Relaxed structures from a DFT study of these cases:
- interstitial Br in Ta2N (P-31m)
- a neutral N vacancy in Ta2N (P-31m); the lowest of the inequivalent N sites
- Br trapped at a vacancy of N in Ta2N (P-31m); the lowest of the inequivalent N sites
- a neutral Ta vacancy in Ta2N (P-31m)
- Br trapped at a vacancy of Ta in Ta2N (P-31m)
- Br migration by the interstitial mechanism in Ta2N (P-31m)

They can include metastable forms, forms that only their symmetry keeps from distorting, and reference structures, such as a clean host or a free molecule. Many lattices were held, and may come from another functional. Learned potentials proposed many of the starting structures, and made any amorphous part.

A supercell (1 Br, 36 N and 72 Ta atoms), relaxed in r2SCAN:
109
Lattice="-5.2978 9.176 4.9367 5.2978 9.176 -4.9367 -10.5956 0 -4.9367" pbc="T T T"
Ta -6.222 7.654 -8.683
Ta -3.533 9.176 -8.683
Br -5.325 11.469 -7.728
N -5.289 6.148 -7.415
Ta -7.047 6.137 -6.166
Ta -4.407 7.684 -6.164
Ta -1.643 9.129 -6.231
Ta -7.186 12.231 -6.152
Ta -7.103 9.174 -6.123
Ta -3.942 10.681 -5.869
N -7.895 4.631 -4.984
N -5.278 12.244 -5.027
N -2.65 4.598 -4.945
N -10.616 9.165 -4.906
N -5.29 9.227 -4.942
N -0.009 9.162 -4.944
N -2.65 13.745 -4.941
N -7.932 13.774 -4.915
Ta 3.694 10.457 -4.186
Ta -0.975 10.716 -3.762
Ta -3.559 15.295 -3.766
Ta -6.183 16.802 -3.753
Ta -6.093 1.513 -3.718
Ta -8.551 3.12 -3.736
Ta -3.516 3.062 -3.747
Ta -11.491 4.635 -3.744
Ta -6.117 4.614 -3.734
Ta -0.882 4.592 -3.727
Ta -8.81 6.12 -3.729
Ta -3.53 6.121 -3.724
Ta 1.754 6.096 -3.705
Ta -0.922 7.616 -3.735
Ta -11.478 7.664 -3.685
Ta -6.166 7.664 -3.719
Ta -8.816 9.175 -3.733
Ta -11.486 10.703 -3.703
Ta -6.186 10.743 -3.724
Ta -8.835 12.232 -3.727
Ta 1.652 12.273 -3.721
Ta -11.478 13.771 -3.718
Ta -6.164 13.757 -3.683
Ta -0.919 13.769 -3.695
Ta -8.828 15.301 -3.721
Ta -3.566 9.15 -3.625
Ta 1.562 9.09 -3.593
Ta -3.529 12.266 -3.643
N -7.833 1.505 -2.522
N -5.24 3.041 -2.475
N -10.583 6.132 -2.486
N -5.291 6.136 -2.464
N -0.008 6.11 -2.46
N -7.931 7.657 -2.477
N -13.249 10.707 -2.458
N -7.934 10.699 -2.48
N -10.586 12.242 -2.48
N -0.064 12.22 -2.45
N -5.308 15.298 -2.469
N -7.942 16.819 -2.483
N -2.686 16.759 -2.53
N -2.636 7.613 -2.439
N 2.627 7.625 -2.447
N -2.649 10.717 -2.424
N 2.521 10.696 -2.404
N -5.3 12.234 -2.379
Ta -1.796 3.091 -1.302
Ta -9.71 7.679 -1.256
Ta -4.31 1.505 -1.19
Ta -6.952 3.091 -1.197
Ta -4.402 4.595 -1.233
Ta 0.884 4.566 -1.207
Ta -9.722 4.668 -1.222
Ta -12.359 6.123 -1.214
Ta -7.055 6.125 -1.231
Ta -1.761 6.112 -1.205
Ta -4.412 7.64 -1.201
Ta 0.853 7.617 -1.174
Ta -12.375 9.186 -1.203
Ta -7.065 9.177 -1.221
Ta -1.78 9.161 -1.189
Ta -9.705 10.714 -1.242
Ta -4.414 10.699 -1.189
Ta 0.799 10.703 -1.198
Ta -12.342 12.246 -1.24
Ta -7.075 12.242 -1.21
Ta -1.777 12.233 -1.184
Ta -9.706 13.777 -1.233
Ta -4.417 13.78 -1.181
Ta 0.871 13.774 -1.209
Ta -7.069 15.299 -1.211
Ta -1.772 15.28 -1.223
Ta -4.394 16.793 -1.217
N -0.031 0.024 -0.028
N -2.664 4.573 -0.001
N -10.587 9.173 -0.029
N -5.295 9.166 0.001
N -2.651 13.765 0.016
Ta -3.539 6.124 1.219
Ta -6.18 7.62 1.18
Ta -8.832 9.152 1.164
Ta -3.537 9.179 1.232
Ta -6.167 10.723 1.176
Ta -3.531 12.239 1.231
N -7.943 10.704 2.378
N -5.298 6.113 2.465
N -2.658 7.65 2.476
N -5.294 12.235 2.453
Ta -6.977 9.113 3.487
Ta -4.419 7.633 3.718
Ta -4.418 10.716 3.727

A supercell (1 Br, 36 N and 72 Ta atoms), relaxed in r2SCAN:
109
Lattice="-5.2978 9.176 4.9367 5.2978 9.176 -4.9367 -10.5956 0 -4.9367" pbc="T T T"
Ta -6.183 7.656 -8.662
Ta -3.539 9.176 -8.67
Ta -6.181 10.711 -8.63
N -5.303 6.115 -7.404
N -2.644 7.65 -7.404
N -7.941 7.653 -7.401
Ta -7.435 12.754 -6.657
Ta -7.08 6.094 -6.177
Ta -4.392 7.607 -6.159
Ta -1.734 9.175 -6.175
Ta -4.351 10.636 -6.205
Ta -7.051 9.129 -6.146
N -7.943 4.577 -4.953
N -5.252 9.086 -4.976
N -10.575 9.188 -4.936
N 0.006 9.171 -4.94
Br -6.382 11.611 -4.935
N -2.677 13.748 -4.936
N -8.002 13.851 -4.897
Ta -11.449 4.648 -3.831
Ta -6.195 7.501 -3.755
Ta -3.423 9.13 -3.759
Ta 1.679 12.221 -3.84
Ta -6.189 1.528 -3.717
Ta -8.829 3.052 -3.747
Ta -3.53 3.05 -3.725
Ta -6.177 4.554 -3.739
Ta -0.879 4.583 -3.723
Ta -8.826 6.102 -3.717
Ta -3.514 6.088 -3.698
Ta 1.773 6.129 -3.701
Ta -0.861 7.632 -3.728
Ta -11.475 7.664 -3.72
Ta -8.826 9.182 -3.687
Ta 1.771 9.184 -3.725
Ta -11.475 10.705 -3.733
Ta -0.881 10.69 -3.715
Ta -8.864 12.27 -3.726
Ta -3.536 12.254 -3.654
Ta -11.507 13.762 -3.695
Ta -0.91 13.767 -3.719
Ta -6.21 13.855 -3.668
Ta -8.853 15.335 -3.713
Ta -3.543 15.298 -3.741
Ta -6.166 16.852 -3.697
Ta -5.916 10.125 -3.215
N -7.925 1.525 -2.493
N -2.651 1.528 -2.468
N -10.624 3.091 -2.502
N -5.307 3.054 -2.472
N -0.002 3.058 -2.468
N -10.609 6.138 -2.487
N -5.3 6.102 -2.454
N 0.001 6.123 -2.467
N -7.951 7.614 -2.45
N -2.645 7.646 -2.456
N -13.239 10.704 -2.468
N -7.915 10.684 -2.463
N 2.645 10.744 -2.472
N -10.587 12.237 -2.471
N -0.031 12.248 -2.486
N -2.658 16.817 -2.463
N -2.639 10.684 -2.449
N -5.283 12.196 -2.433
N -5.291 15.316 -2.442
Ta -9.699 4.576 -1.282
Ta -4.424 1.515 -1.236
Ta -7.065 3.047 -1.194
Ta -1.772 3.063 -1.246
Ta -4.43 4.592 -1.249
Ta 0.894 4.587 -1.238
Ta -7.075 6.093 -1.217
Ta -1.769 6.129 -1.246
Ta -12.347 6.235 -1.176
Ta 0.883 7.65 -1.202
Ta -9.725 7.657 -1.221
Ta -4.435 7.673 -1.208
Ta -12.364 9.203 -1.207
Ta -1.75 9.171 -1.216
Ta -9.703 10.707 -1.211
Ta 0.889 10.706 -1.249
Ta -12.348 12.235 -1.235
Ta -7.059 12.233 -1.242
Ta -1.778 12.246 -1.218
Ta -9.706 13.758 -1.21
Ta -4.42 13.769 -1.188
Ta 0.749 13.825 -1.18
Ta -7.068 15.288 -1.202
Ta -1.794 15.314 -1.197
Ta -4.42 16.817 -1.218
Ta -7.119 9.108 -1.096
Ta -4.348 10.701 -1.104
N -2.662 4.598 -0.074
N -0.009 0.011 0.002
N -10.597 9.184 0.004
N -7.942 13.752 -0.001
N -2.657 13.773 0.017
N -5.296 9.161 0.075
Ta -3.519 6.087 1.209
Ta -8.847 9.176 1.238
Ta -3.524 9.168 1.247
Ta -6.18 10.699 1.248
Ta -3.527 12.246 1.24
Ta -6.185 7.632 1.251
N -5.312 6.124 2.455
N -2.648 7.651 2.457
Ta -4.432 7.677 3.699
Ta -7.07 9.182 3.726
Ta -4.417 10.711 3.724

A supercell (1 Br, 36 N and 72 Ta atoms), relaxed in r2SCAN:
109
Lattice="-5.2978 9.176 4.9367 5.2978 9.176 -4.9367 -10.5956 0 -4.9367" pbc="T T T"
Ta -6.291 7.462 -8.932
Ta -3.3 9.185 -8.931
Ta -6.291 10.909 -8.931
N -5.294 6.183 -7.418
N -7.894 7.684 -7.417
N -2.693 7.684 -7.417
Br -5.292 9.185 -7.416
N -7.895 10.687 -7.417
N -2.693 10.687 -7.416
N -5.294 12.189 -7.417
Ta -7.069 6.11 -6.217
Ta -1.742 9.186 -6.216
Ta -7.069 12.262 -6.217
Ta -4.297 7.458 -5.903
Ta -7.285 9.186 -5.904
Ta -4.298 10.912 -5.903
N -7.942 4.598 -4.949
N -2.638 4.586 -4.929
N 0.004 9.186 -4.949
N -7.942 13.774 -4.949
N -5.294 9.186 -4.76
Ta -6.151 1.542 -3.734
Ta -8.815 3.086 -3.681
Ta -3.542 3.061 -3.736
Ta -11.485 4.621 -3.734
Ta -6.172 4.611 -3.749
Ta -0.865 4.606 -3.736
Ta -8.817 6.138 -3.749
Ta -3.5 6.08 -3.677
Ta 1.755 6.105 -3.734
Ta -11.474 7.641 -3.736
Ta -0.892 7.659 -3.748
Ta -8.879 9.186 -3.678
Ta 1.75 9.186 -3.681
Ta -11.474 10.731 -3.736
Ta -0.892 10.713 -3.749
Ta -8.817 12.234 -3.749
Ta -3.501 12.291 -3.677
Ta 1.755 12.266 -3.734
Ta -11.485 13.75 -3.734
Ta -6.172 13.761 -3.749
Ta -0.865 13.766 -3.736
Ta -8.816 15.286 -3.682
Ta -3.541 15.311 -3.736
Ta -6.15 16.83 -3.734
Ta -6.179 7.651 -3.634
Ta -3.521 9.186 -3.635
Ta -6.18 10.721 -3.634
N -5.284 3.074 -2.481
N -10.591 6.138 -2.481
N -5.298 6.107 -2.453
N -0.005 6.122 -2.481
N -7.958 7.643 -2.453
N -2.625 7.65 -2.453
N -7.958 10.729 -2.453
N -2.625 10.721 -2.454
N -10.591 12.233 -2.481
N -5.298 12.265 -2.453
N -0.005 12.25 -2.481
N -5.284 15.298 -2.481
Ta -1.789 3.115 -1.284
Ta -12.303 9.186 -1.284
Ta -1.789 15.257 -1.284
Ta -4.397 1.537 -1.213
Ta -7.044 3.09 -1.228
Ta -9.697 4.622 -1.228
Ta -4.424 4.59 -1.226
Ta 0.882 4.585 -1.213
Ta -12.366 6.138 -1.213
Ta -7.058 6.131 -1.203
Ta -1.748 6.135 -1.226
Ta -9.709 7.641 -1.226
Ta -4.407 7.65 -1.212
Ta 0.861 7.654 -1.228
Ta -7.067 9.186 -1.212
Ta -1.765 9.186 -1.203
Ta -9.709 10.731 -1.226
Ta -4.407 10.722 -1.212
Ta 0.861 10.718 -1.228
Ta -12.366 12.234 -1.213
Ta -7.057 12.241 -1.203
Ta -1.748 12.237 -1.226
Ta -9.697 13.749 -1.228
Ta -4.424 13.782 -1.226
Ta 0.882 13.787 -1.213
Ta -7.044 15.281 -1.228
Ta -4.397 16.834 -1.213
N -7.936 4.609 0.008
N -2.651 4.609 -0.032
N -10.578 9.186 -0.032
N -5.293 9.186 -0.012
N -0.009 9.186 0.008
N -2.651 13.762 -0.033
Ta -3.529 6.13 1.179
Ta -6.18 7.65 1.188
Ta -8.822 9.186 1.179
Ta -3.52 9.186 1.188
Ta -6.18 10.722 1.188
Ta -3.53 12.241 1.179
N -5.289 6.107 2.428
N -7.962 7.65 2.428
N -2.629 7.643 2.429
N -7.962 10.722 2.429
N -2.629 10.729 2.429
N -5.289 12.265 2.429
Ta -4.407 7.651 3.61
Ta -7.066 9.186 3.609
Ta -4.407 10.721 3.61
N -5.294 9.186 4.736

A supercell (1 Br, 35 N and 72 Ta atoms), relaxed in r2SCAN:
108
Lattice="-5.2978 9.176 4.9367 5.2978 9.176 -4.9367 -10.5956 0 -4.9367" pbc="T T T"
N -5.322 9.191 -9.845
Ta -6.191 7.659 -8.607
Ta -3.538 9.175 -8.639
Ta -6.189 10.7 -8.643
N -5.298 6.117 -7.396
N -2.649 7.646 -7.4
N -2.649 10.705 -7.396
N -5.287 12.216 -7.408
Ta -1.767 9.17 -6.15
Ta -7.066 6.136 -6.138
Ta -4.41 7.648 -6.15
Ta -7.056 9.174 -6.149
Ta -4.403 10.699 -6.147
Ta -7.053 12.197 -6.139
N -7.945 4.589 -4.936
N -2.649 4.591 -4.936
N -5.295 9.174 -4.936
N -0.003 9.174 -4.937
N -7.949 13.735 -4.908
N -2.65 13.762 -4.937
Ta -11.255 7.545 -3.86
Ta -6.166 1.531 -3.673
Ta -8.822 3.03 -3.741
Ta -3.53 3.066 -3.724
Ta -11.486 4.552 -3.731
Ta -6.166 4.577 -3.735
Ta -0.883 4.601 -3.726
Ta -8.768 6.08 -3.681
Ta -3.528 6.121 -3.723
Ta 1.767 6.135 -3.735
Ta -6.17 7.639 -3.726
Ta -0.889 7.649 -3.723
Ta -8.792 9.185 -3.734
Ta -3.531 9.17 -3.723
Ta 1.757 9.174 -3.724
Ta -11.445 10.717 -3.73
Ta -6.176 10.699 -3.723
Ta -0.896 10.699 -3.726
Ta -8.822 12.23 -3.706
Ta -3.549 12.227 -3.735
Ta 1.754 12.197 -3.734
Ta -6.187 13.749 -3.671
Ta -0.948 13.728 -3.68
Ta -11.458 13.785 -3.741
Ta -8.826 15.288 -3.702
Ta -3.562 15.3 -3.741
Ta -6.179 16.828 -3.703
N -2.654 1.531 -2.469
N -5.298 3.057 -2.469
N -0.011 3.078 -2.464
N -10.555 6.092 -2.468
N -5.298 6.117 -2.477
N -0.001 6.117 -2.477
N -7.925 7.646 -2.464
N -2.649 7.646 -2.473
N 2.648 7.648 -2.468
N -7.942 10.707 -2.468
N -2.649 10.705 -2.477
N 2.648 10.7 -2.468
N -5.299 12.234 -2.468
N -0.012 12.216 -2.465
N -10.585 12.254 -2.471
N -5.298 15.293 -2.459
N -0.041 15.27 -2.467
N -2.671 16.822 -2.472
Ta -9.649 4.553 -1.256
Ta -4.409 4.572 -1.266
Ta 0.892 7.659 -1.265
Ta -4.431 10.707 -1.264
Ta -12.363 12.308 -1.255
Ta -1.829 15.255 -1.256
Ta -4.421 1.522 -1.213
Ta -7.047 3.051 -1.201
Ta -1.775 3.054 -1.23
Ta 0.862 4.609 -1.195
Ta -7.035 6.124 -1.195
Ta -1.77 6.112 -1.234
Ta -9.686 7.67 -1.207
Ta -4.417 7.651 -1.234
Ta -7.063 9.185 -1.229
Ta -1.761 9.175 -1.234
Ta -9.687 10.733 -1.203
Ta 0.89 10.7 -1.23
Ta -7.067 12.242 -1.212
Ta -1.775 12.206 -1.195
Ta 0.889 13.728 -1.205
Ta -9.713 13.777 -1.21
Ta -4.43 13.753 -1.201
Ta -7.069 15.297 -1.213
Ta -4.426 16.815 -1.21
Ta -12.159 5.972 -1.075
Ta -12.339 9.421 -1.077
N -2.648 4.559 -0.028
N -10.572 9.188 0.027
N -5.322 9.188 -0.027
N 0.022 9.191 -0.027
N -2.651 13.765 0
Ta -3.735 5.971 1.075
Ta -3.555 9.421 1.077
Ta -6.208 7.67 1.207
Ta -8.831 9.185 1.229
Ta -6.207 10.733 1.203
Ta -3.531 12.307 1.256
Br -2.651 7.643 2.468
N -2.649 10.754 2.469
Ta -7.102 9.185 3.735
Ta -4.449 10.717 3.731
Ta -4.64 7.544 3.862

A supercell (1 Br, 36 N and 71 Ta atoms), relaxed in r2SCAN:
108
Lattice="-5.2978 9.176 4.9367 5.2978 9.176 -4.9367 -10.5956 0 -4.9367" pbc="T T T"
N -5.388 9.332 -9.785
Ta -6.203 7.7 -8.669
Ta -3.565 9.221 -8.669
Ta -6.223 10.78 -8.619
Ta -7.056 6.121 -6.158
Ta -4.415 7.646 -6.164
Ta -7.061 9.182 -6.152
Ta -1.772 9.172 -6.157
Ta -4.422 10.705 -6.153
Ta -7.069 12.244 -6.147
Br -9.464 16.377 -5.425
N -7.944 13.761 -4.994
N -7.947 4.596 -4.944
N -2.646 4.584 -4.918
N -5.298 9.176 -4.941
N -0.006 9.181 -4.944
Ta -11.421 7.631 -3.766
Ta -0.898 13.704 -3.768
Ta -6.18 1.529 -3.732
Ta -3.533 3.05 -3.715
Ta -8.833 3.07 -3.721
Ta -11.484 4.606 -3.728
Ta -6.187 4.591 -3.72
Ta -0.874 4.585 -3.715
Ta -8.817 6.115 -3.709
Ta -3.533 6.12 -3.72
Ta 1.767 6.116 -3.732
Ta -6.18 7.649 -3.723
Ta -0.882 7.654 -3.719
Ta -8.814 9.172 -3.726
Ta -3.534 9.177 -3.723
Ta 1.758 9.185 -3.721
Ta -11.486 10.696 -3.715
Ta -6.18 10.703 -3.713
Ta -0.887 10.694 -3.709
Ta -8.847 12.188 -3.739
Ta -3.536 12.219 -3.727
Ta 1.753 12.249 -3.728
Ta -11.5 13.763 -3.708
Ta -6.131 13.756 -3.739
Ta -3.52 15.296 -3.716
Ta -6.168 16.842 -3.707
Ta -8.663 15.01 -3.467
N -13.142 7.664 -2.556
N -0.069 15.211 -2.56
N -7.96 1.525 -2.478
N -2.648 1.532 -2.464
N -10.598 3.088 -2.452
N -5.301 3.062 -2.471
N -0.002 3.06 -2.464
N -10.58 6.118 -2.467
N -5.301 6.12 -2.476
N -0.001 6.122 -2.471
N -7.936 7.651 -2.465
N -2.65 7.651 -2.475
N 2.658 7.655 -2.477
N -7.94 10.703 -2.458
N -2.658 10.699 -2.465
N 2.625 10.722 -2.451
N -10.595 12.226 -2.463
N -5.298 12.227 -2.458
N -0.008 12.222 -2.466
N -10.595 15.296 -2.489
N -5.289 15.289 -2.463
N -7.948 16.826 -2.488
Ta -12.343 6.147 -1.254
Ta -12.326 9.163 -1.262
Ta 0.85 13.765 -1.254
Ta -1.774 15.255 -1.264
Ta -4.42 1.538 -1.212
Ta -7.08 3.05 -1.243
Ta -1.774 3.073 -1.222
Ta -9.704 4.593 -1.223
Ta -4.427 4.597 -1.21
Ta 0.879 4.597 -1.212
Ta -7.061 6.116 -1.216
Ta -1.768 6.133 -1.21
Ta -4.415 7.646 -1.229
Ta -9.691 7.653 -1.207
Ta 0.898 7.656 -1.242
Ta -7.058 9.175 -1.209
Ta -1.767 9.173 -1.215
Ta -9.715 10.695 -1.223
Ta -4.416 10.7 -1.209
Ta 0.874 10.701 -1.222
Ta -12.366 12.235 -1.219
Ta -7.066 12.239 -1.211
Ta -1.781 12.219 -1.207
Ta -9.719 13.742 -1.193
Ta -4.404 13.76 -1.222
Ta -7.041 15.289 -1.192
Ta -4.412 16.827 -1.219
N -7.958 4.576 -0.015
N -2.661 4.609 -0.002
N -10.585 9.178 0.01
N -5.289 9.161 0.002
N 0.015 9.18 -0.014
N -2.655 13.755 0.01
Ta -6.163 7.59 1.205
Ta -3.493 9.132 1.206
Ta -8.817 9.173 1.23
Ta -6.166 10.68 1.232
Ta -3.535 12.223 1.23
Ta -3.535 6.122 1.266
N -7.926 7.657 2.477
N -2.668 10.693 2.478
Ta -7.063 9.188 3.744
Ta -4.425 10.711 3.744

A supercell (1 Br, 36 N and 71 Ta atoms), relaxed in r2SCAN:
108
Lattice="-5.2978 9.176 4.9367 5.2978 9.176 -4.9367 -10.5956 0 -4.9367" pbc="T T T"
N -5.332 9.216 -9.826
Ta -6.15 7.638 -8.675
Ta -3.565 9.181 -8.65
Ta -6.206 10.734 -8.627
N -2.66 7.632 -7.385
N -7.928 7.663 -7.407
N -2.661 10.689 -7.419
N -5.311 12.239 -7.399
N -5.316 6.129 -7.294
Ta -1.769 9.168 -6.163
Ta -4.422 10.703 -6.155
Ta -7.089 12.258 -6.155
Ta -7.078 6.135 -6.122
Ta -4.405 7.65 -6.109
Ta -7.077 9.191 -6.138
N -8.014 13.808 -4.96
N -7.949 4.591 -4.927
N -2.636 4.58 -4.922
N -5.303 9.19 -4.925
N 0 9.17 -4.947
N -10.585 15.259 -4.933
Ta -0.905 13.69 -3.807
Ta -6.178 1.527 -3.734
Ta -8.831 3.057 -3.719
Ta -3.522 3.053 -3.707
Ta -11.481 4.599 -3.731
Ta -6.174 4.589 -3.716
Ta -0.871 4.584 -3.711
Ta -8.815 6.114 -3.706
Ta -3.529 6.119 -3.725
Ta 1.768 6.133 -3.731
Ta -11.446 7.591 -3.728
Ta -0.88 7.646 -3.732
Ta -6.181 7.658 -3.71
Ta -8.839 9.176 -3.722
Ta -3.53 9.182 -3.717
Ta 1.77 9.175 -3.716
Ta -11.477 10.697 -3.711
Ta -6.194 10.72 -3.722
Ta -0.886 10.685 -3.714
Ta -8.851 12.236 -3.741
Ta -3.55 12.225 -3.732
Ta 1.774 12.234 -3.742
Ta -11.482 13.772 -3.662
Ta -6.204 13.78 -3.735
Ta -3.553 15.286 -3.735
Ta -6.205 16.822 -3.713
Ta -8.871 15.268 -3.641
N -5.294 3.056 -2.472
N -10.567 6.104 -2.47
N -5.296 6.117 -2.476
N 0.002 6.12 -2.47
N -2.644 7.648 -2.482
N -7.947 7.652 -2.467
N -7.95 10.715 -2.481
N -2.649 10.706 -2.466
N 2.633 10.718 -2.459
N -10.601 12.229 -2.454
N -0.001 12.218 -2.495
N -5.308 12.253 -2.476
N -5.301 15.291 -2.475
N -2.639 16.811 -2.468
Ta -7.073 3.043 -1.251
Ta 0.831 13.782 -1.29
Ta -1.695 15.286 -1.263
Ta -4.414 1.524 -1.216
Ta -1.763 3.051 -1.226
Ta -9.704 4.57 -1.232
Ta -4.419 4.595 -1.211
Ta 0.874 4.599 -1.206
Ta -12.29 6.116 -1.22
Ta -7.064 6.115 -1.22
Ta -1.769 6.118 -1.227
Ta -9.706 7.644 -1.208
Ta -4.413 7.645 -1.241
Ta 0.875 7.65 -1.221
Ta -12.271 9.239 -1.228
Ta -7.065 9.182 -1.232
Ta -1.763 9.171 -1.22
Ta -9.695 10.713 -1.225
Ta -4.422 10.701 -1.234
Ta 0.883 10.71 -1.22
Ta -12.364 12.246 -1.197
Ta -7.055 12.23 -1.212
Ta -1.769 12.221 -1.207
Ta -9.698 13.745 -1.188
Ta -4.399 13.764 -1.219
Ta -7.049 15.28 -1.203
Ta -4.408 16.809 -1.224
N -7.965 4.567 -0.028
N -2.647 4.599 -0.009
N -10.571 9.173 0.02
N -5.299 9.165 -0.027
N -0.004 9.177 -0.007
N -2.622 13.783 0.008
Ta -6.201 7.605 1.145
Ta -3.442 9.233 1.124
Ta -3.556 6.132 1.233
Ta -8.818 9.17 1.228
Ta -6.162 10.68 1.224
Ta -3.511 12.252 1.235
N -5.391 6.019 2.275
N -7.934 10.69 2.471
N -2.678 10.716 2.495
N -5.286 12.226 2.466
Br -3.689 7.807 3.273
Ta -7.055 9.17 3.746
Ta -4.432 10.718 3.765
